monoclinic NbMo2CrN4 [P2/m] (+3% biaxial strain in the (100) plane, other dimensions held) was studied in DFT-LDA (remark: doubtful), where its D(E) averaged from about 0.2 eV below to about 0.2 eV above E_F equals 0.585 states/eV per atom.